{"compound": "Os on GaN (10-10)", "method": "r2SCAN meta-GGA", "interfacial energy γ [J/m2]": 3.23}
{"compound": "VCoSi on 4H-SiC (000-1)", "method": "r2SCAN meta-GGA", "interfacial energy γ [J/m2]": 2.63}
{"compound": "TaSi2 on CdS (0001)", "method": "r2SCAN meta-GGA", "interfacial energy γ [J/m2]": 1.37}
{"compound": "Ba on ZnO (000-1)", "method": "r2SCAN meta-GGA", "interfacial energy γ [J/m2]": -3.22}
{"compound": "Sb on InGaAs2 (001)", "method": "r2SCAN meta-GGA", "interfacial energy γ [J/m2]": 0.46}
{"compound": "TaNi3 on α-Ga2O3 (11-20)", "method": "r2SCAN meta-GGA", "interfacial energy γ [J/m2]": 0.62}
{"compound": "ReSi on Si(111), with segregated Zn", "method": "r2SCAN meta-GGA", "interfacial energy γ [J/m2]": 0.91}
{"compound": "RhGa on c-BN (001)", "method": "r2SCAN meta-GGA", "interfacial energy γ [J/m2]": 4.31}
{"compound": "NiSi on H-terminated diamond (110)", "method": "r2SCAN meta-GGA", "interfacial energy γ [J/m2]": 0.84}
{"compound": "Rh2P on 3C-SiC (001)", "method": "r2SCAN meta-GGA", "interfacial energy γ [J/m2]": 1.45}
{"compound": "Hf2Ga on Ge (111)", "method": "r2SCAN meta-GGA", "interfacial energy γ [J/m2]": 0.15}
{"compound": "Nb3Au2 on BP (001)", "method": "r2SCAN meta-GGA", "interfacial energy γ [J/m2]": 0.86}
{"compound": "VSn2 on Ge (001)", "method": "r2SCAN meta-GGA", "interfacial energy γ [J/m2]": 0.79}
{"compound": "YSb on ZnO (0001)", "method": "r2SCAN meta-GGA", "interfacial energy γ [J/m2]": -2.36}
{"compound": "WIr3 on BAs(001)", "method": "r2SCAN meta-GGA", "interfacial energy γ [J/m2]": 1.69}
{"compound": "NiGe on InAlAs2(110)", "method": "r2SCAN meta-GGA", "interfacial energy γ [J/m2]": 1.00}